First-principles data

Within r²SCAN, PrHI2 in R3m is found to have an enthalpy of formation of -1.44 eV atom⁻¹.
Sr2Au2Bi in Cmmm was studied in r²SCAN+rVV10, where its enthalpy of formation equals -0.87 eV atom⁻¹.